A Sc–Li defect pair (Sc_{Hf}–Li_{i}) in baddeleyite-type HfO2 (charge +1, spin 1/2, about C1 symmetry, nucleus: O with 3 Hf at 2.04 to 2.16 Å, 2.73 Å from the atom with the most spin) was studied in HSE06, where its isotropic ¹⁷O hyperfine constant A_iso equals -10.2 MHz, its ¹⁷O anisotropic HFCC A_aniso (A∥ = A_iso + 2A_aniso) equals -10.4 MHz, its Voronoi spin population of the atom equals 0.059 electrons, its N_s↑ − N_s↓ in the atom's PAW sphere equals 0.002 electrons and its p-projected spin magnetization within the atom's PAW sphere equals 0.053 electrons.
Within r2SCAN with HSE06 band edges, Gd on the Be site in wurtzite BeO (remark: this method missed its lab check) is found to have a lowest stable charge state of -3 e.
Within RPBE at r2SCAN's lattice, Al on the In site in bixbyite In2O3 (charge 0, S6 symmetry, local vibrational mode: the only one, in a phonon gap) (remark: its lab check passed, but had no case like this) is found to have a harmonic vibrational wavenumber of 277 cm⁻¹.
Within r2SCAN ΔSCF on r2SCAN+rVV10 geometries, a C atom (in CH3AlClO3; bonded to 2 H, O and Al) of the adsorbed product of the step O-AlMeCl* + O3 → O-AlCl(CH2-OOOH)* (earlier: AlMe2Cl monomer binds at O-H and loses Me as CH4) on SiO2(101) (α-cristobalite, single SiOH: 4.9 nm⁻²) (surface coverage 0.61 nm⁻²) (remark: its lab check passed, but had no case like this; the product may have lower forms) is found to have a C 1s binding energy (referenced to the vacuum level of the adsorbate-free surface, calibrated to one measured line) of 291.03 eV.
Within r2SCAN + T-matrix, Cd on the Zn site in wurtzite ZnO (electrically neutral) (remark: not checked against measurements) is found to have a lowest-lying phonon scattering resonance frequency, phase-shift derived, sharp or broad of 2.2 THz.
Within RPBE, the W_Si substitutional defect at the (131) twin boundary in C54-type TiSi2 (0.73 nm² of boundary area per solute atom, cell axes in order of increasing length a, b, c) (remark: not checked against measurements) is found to have a Rice-Wang strengthening energy per solute atom (positive = strengthening, negative = embrittling), solute left at its as-cleaved site of 0.27 eV.
Within PBEsol ΔSCF on r2SCAN+rVV10 geometries, a P atom (bonded to 3 F, and to Cu of the surface) of intact adsorbed PF3 on bare Cu(111) (coverage 1.14 per nm²) (remark: not checked against measurements) is found to have a shift in P 2p3/2 core ionisation energy (binding energy plus adsorbate-free surface work function) relative to phosphorus attached to 3 F in PF3 gas of -2.96 eV.
An O atom (bonded to 2 In and 1 Ga; 2.14 Å from the defect) at interstitial H (charge -1; as a hydroxyl; nearest metals In at 2.4 Å, Ga at 2.6 Å, In at 2.8 Å, Ga at 3.1 Å and Ga at 3.3 Å) in a-In-Ga-O (cation ratio In:Ga = 1:1) was studied in LAK on r2SCAN geometries (remark: such values missed their lab check; a learned potential made the glass; metals trap two of the electrons, and in HSE06 such forms are almost never as stable as charge +1), where its ¹⁷O quadrupolar coupling constant C_Q equals 4.53 MHz.